First-principles data

Task: estimate the r2SCAN+SOC result for electron carriers in La<sub>3</sub>AgSiS<sub>7</sub> (P6<sub>3</sub>, No. 173).
Answer: 900 K Seebeck coefficient when doped to 1e+18 carriers per cubic centimeter -655 μV/K, 900 K Seebeck coefficient when doped to 1e+19 carriers per cubic centimeter -457 μV/K, 900 K Seebeck coefficient when doped to 1e+20 carriers per cubic centimeter -258 μV/K and 900 K Seebeck coefficient when doped to 1e+21 carriers per cubic centimeter -57 μV/K

Q: What does HSE06+SOC give for holes in the valence band of Sc<sub>11</sub>Nb<sub>3</sub>O<sub>24</sub> (P1, No. 1)?
A: The 900 K Seebeck coefficient when doped to 1e+18 carriers per cubic centimeter is 806 μV/K, the 900 K Seebeck coefficient when doped to 1e+19 carriers per cubic centimeter is 608 μV/K, the 900 K Seebeck coefficient when doped to 1e+20 carriers per cubic centimeter is 410 μV/K and the 900 K Seebeck coefficient when doped to 1e+21 carriers per cubic centimeter is 214 μV/K.

Q: What does HSE06+SOC give for electrons in AsSeI (P21/c)?
A: The 900 K Seebeck coefficient when doped to 1e+18 carriers per cubic centimeter is -671 μV/K, the 900 K Seebeck coefficient when doped to 1e+19 carriers per cubic centimeter is -473 μV/K, the 900 K Seebeck coefficient when doped to 1e+20 carriers per cubic centimeter is -280 μV/K and the 900 K Seebeck coefficient when doped to 1e+21 carriers per cubic centimeter is -112 μV/K.

Task: estimate the r2SCAN+SOC result for electron carriers in Sn<sub>2</sub>SiS<sub>4</sub> (P2<sub>1</sub>/c, No. 14).
Answer: 900 K Seebeck coefficient when doped to 1e+18 carriers per cubic centimeter -710 μV/K, 900 K Seebeck coefficient when doped to 1e+19 carriers per cubic centimeter -511 μV/K, 900 K Seebeck coefficient when doped to 1e+20 carriers per cubic centimeter -313 μV/K and 900 K Seebeck coefficient when doped to 1e+21 carriers per cubic centimeter -118 μV/K